compound, case, method, remark, vibrational frequency in the harmonic approximation [1/cm]
zinc monoxide, "defect pair of an aluminum substitutional on zinc and a silver substitutional on zinc, charge +1, C1 symmetry, local vibrational mode: the 6th highest of 8, in a phonon gap", r2SCAN, "its lab check passed, but had no case like this", 316
bare Mo(110), "gain peak (mostly the symmetric stretch of H bonded to Mo and Si) in the infrared difference spectrum (after less before, reacting groups only, field normal to the surface, 20 cm-1 line width) of the step SiH3(NiPr2) → SiH3* + NiPr2*, 1.1 nm² cell", r2SCAN+rVV10, such values missed their lab check in r2SCAN+rVV10; the product may have lower forms, 1530